Within optB88-vdW, Hf2Sn2Se3S5 in Cm (+1.5% shear strain between [010] and [100]) is found to have a strain-induced change in total energy of 0.519 meV/atom and a shearing stress of 0.453 GPa.
TiMoAl₆ in P4/mmm (uniaxial strain ε = +1% along [001]) was studied in MACE-MPA-0 (machine-learned potential), where its strain-induced change in total energy equals 1.225 meV/atom and its uniaxial tensile stress (negative in compression) equals 2.594 GPa.
SnPbGe₂ in P4̄m2 (ε_biax = -1.5% in the (110) plane, all other strains zero) was studied in MACE-MPA-0 (machine-learned potential), where its strain-induced change in total energy equals 3.580 meV/atom and its average in-plane stress (tensile positive) equals -1.343 GPa.
ordered Sn₀.₈Ge₀.₂Se₀.₂Te₀.₈ in R3m (-1.2% (0001) biaxial strain) was studied in PBEsol, where its strain-induced change in total energy equals 2.042 meV/atom and its average in-plane stress (tensile positive) equals -0.880 GPa.
rutile-type zirconium(IV) oxide (ε_biax = -2.25% in the (001) plane, all other strains zero) was studied in PBEsol, where its strain-induced change in total energy equals 19.54 meV/atom and its average in-plane stress (tensile positive) equals -11.00 GPa.
silicon(IV) oxide in Ama2 (+1% (100) biaxial strain) was studied in Vashishta (force field), where its strain-induced change in total energy equals 0.562 meV/atom and its average in-plane stress (tensile positive) equals 0.612 GPa.
ordered AlP₀.₅As₀.₅ in R3m (+4.5% (0001) biaxial strain) was studied in r2SCAN, where its strain-induced change in total energy equals 46.79 meV/atom and its average in-plane stress (tensile positive) equals 7.202 GPa.
Within PET-OMat-S (machine-learned potential), c-boron monophosphide (uniaxial strain ε = +3% along [111]) is found to have a strain-induced change in total energy of 11.34 meV/atom and a uniaxial tensile stress (negative in compression) of 10.26 GPa.
Within SevenNet-l3i5 (machine-learned potential), Mg₄PdZn in C2/m (uniaxial strain ε = -0.5% along [010]) (remark: doubtful: it relaxed to a cell whose proportions differ from the given one's by over 8%) is found to have a strain-induced change in total energy of 0.031 meV/atom and a uniaxial tensile stress (negative in compression) of -0.109 GPa.
Within PBEsol, rhombohedral perovskite lanthanum aluminium oxide (+2% (0001) biaxial strain) is found to have a strain-induced change in total energy of 10.88 meV/atom and an average in-plane stress (tensile positive) of 8.149 GPa.
elemental sulfur in P3₁21 (+1.5% (0001) biaxial strain) was studied in PBE+D3, where its strain-induced change in total energy equals 0.489 meV/atom and its average in-plane stress (tensile positive) equals 0.168 GPa.
Within SevenNet-0 (machine-learned potential), CdZn3S3Se in R3m (+3% biaxial strain in the (0001) plane, other dimensions held) is found to have a strain-induced change in total energy of 17.25 meV/atom and an average in-plane stress (tensile positive) of 3.813 GPa.
Within PBEsol, WO3 in P4/nmm (+1% uniaxial strain along [110]) is found to have a strain-induced change in total energy of 2.106 meV/atom and a uniaxial tensile stress (negative in compression) of 5.107 GPa.
Within CHGNet 0.3.0 (machine-learned potential), ordered In₀.₅Ga₀.₅Sb in P3m1 (-2% (0001) biaxial strain) is found to have a strain-induced change in total energy of 2.695 meV/atom and an average in-plane stress (tensile positive) of -0.684 GPa.
Within PET-OMAD-S+D3(BJ) (machine-learned potential), ordered W₀.₅Mo₀.₅STe in P6̄m2 (uniaxial strain ε = -0.5% along [0001]) is found to have a strain-induced change in total energy of 0.148 meV/atom and a uniaxial tensile stress (negative in compression) of -0.527 GPa.
A sheet of ZrSnSe4 (+1.5% biaxial strain in its plane) was studied in PBE, where its strain-induced change in total energy equals 4.069 meV/atom and its mean normal membrane stress (tension positive) equals 0.982 N/m.
ordered KCl₀.₅Br₀.₅ in R3̄m (ε_biax = +1% in the (0001) plane, all other strains zero) was studied in PBEsol, where its strain-induced change in total energy equals 0.581 meV/atom and its average in-plane stress (tensile positive) equals 0.356 GPa.
Within SevenNet-l3i5 (machine-learned potential), ordered Sn₀.₂₅Si₀.₂₅Ge₀.₅ in R3m (+2% (0001) biaxial strain) is found to have a strain-induced change in total energy of 6.671 meV/atom and an average in-plane stress (tensile positive) of 2.051 GPa.
zirconium(III) chloride in P6₃/mcm (-2% (112̄0) biaxial strain) was studied in PBE+D3(BJ), where its strain-induced change in total energy equals 4.420 meV/atom and its average in-plane stress (tensile positive) equals -1.364 GPa.
Pb₂SnTiO₆ in Fm3̄m (-0.75% (001) biaxial strain) was studied in PET-MAD-S 1.6 (machine-learned potential), where its strain-induced change in total energy equals 1.540 meV/atom and its average in-plane stress (tensile positive) equals -2.557 GPa.
SrFeCO₂ in P4/mmm (uniaxial strain ε = +0.75% along [001]) was studied in CHGNet 0.3.0 (machine-learned potential), where its strain-induced change in total energy equals 0.523 meV/atom and its uniaxial tensile stress (negative in compression) equals 1.720 GPa.
molybdenum sulfoselenide in C2/m (+2% (100) biaxial strain) was studied in GFN1-xTB (tight binding) (remark: doubtful: it relaxed to a cell whose proportions differ from the given one's by over 8%), where its strain-induced change in total energy equals 7.830 meV/atom and its average in-plane stress (tensile positive) equals 3.181 GPa.
double perovskite MgLa₂TiO₆ (strained +0.75% in shear between [010] and [100]) was studied in PBEsol, where its strain-induced change in total energy equals 0.176 meV/atom and its shearing stress equals 0.620 GPa.
Within PET-MAD-S 1.6 (machine-learned potential), PtInSn in F4̄3m (uniaxial strain ε = +3.6% along [001]) is found to have a strain-induced change in total energy of 5.837 meV/atom and a uniaxial tensile stress (negative in compression) of 2.378 GPa.
Li₂PdIn in F4̄3m (uniaxial strain ε = +1% along [111]) was studied in PBEsol (remark: doubtful: it includes the strain energy of another functional's geometry), where its strain-induced change in total energy equals 1.915 meV/atom.
Within PBE, RbKSn₂O₃ in R3̄m (-1% (0001) biaxial strain) is found to have a strain-induced change in total energy of 1.394 meV/atom and an average in-plane stress (tensile positive) of -0.952 GPa.
Within PBE, BeZnO₂ in Pmn2₁ (ε_biax = -3% in the (001) plane, all other strains zero) (remark: doubtful) is found to have a strain-induced change in total energy of 23.47 meV/atom.
Within PBEsol, PtZnSeTe in P4/mmm (uniaxial strain ε = -2.4% along [110]) (remark: doubtful) is found to have a strain-induced change in total energy of 7.727 meV/atom.
Within LDA, ZrMo₂N₃ in P6₃22 (-2.4% (112̄0) biaxial strain) (remark: doubtful) is found to have a strain-induced change in total energy of 23.71 meV/atom.
ordered Zr₀.₅Ti₀.₅O₂ in Pmn2₁ (+2% (001) biaxial strain) was studied in PBE, where its strain-induced change in total energy equals 4.255 meV/atom and its average in-plane stress (tensile positive) equals 1.736 GPa.
Within PBEsol, diamond (carbon) (strained +1.8% in shear between [110] and [001]) is found to have a strain-induced change in total energy of 3.273 meV/atom and a shearing stress of 10.38 GPa.
In₃GaAl₂Sb₆ in Cm (uniaxial strain ε = -2.4% along [100]) was studied in SevenNet-l3i5+D3(BJ) (machine-learned potential), where its strain-induced change in total energy equals 2.585 meV/atom and its uniaxial tensile stress (negative in compression) equals -1.077 GPa.